Calculated properties

When polar orthorhombic (Pca21) HfO2 ((111) film at 0% biaxial strain, single domain, axis 1 the long one and 3 along the polarization as counted from fluorite) is calculated with r2SCAN (remark: not checked against measurements), the elastic constant C$_{44}$ is 98 GPa, the elastic constant C$_{55}$ is 94 GPa and the elastic constant C$_{66}$ is 138 GPa.
We ran HSE06 on polar orthorhombic Hf$_{0.5}$Zr$_{0.5}$O$_{2}$ (space group 29) with cation-site Ga at 6.25% and compensating O vacancies on 1.56% of the O sublattice (mechanically free, single Hf$_{15}$Zr$_{15}$Ga$_{2}$O$_{63}$ SQS, monodomain, long axis as 1, polarization as 3, sign of P taken from the fluorite reference) (remark: not checked against measurements) and found that its elastic constant C$_{44}$ is 78 GPa, its elastic constant C$_{55}$ is 60 GPa and its elastic constant C$_{66}$ is 101 GPa.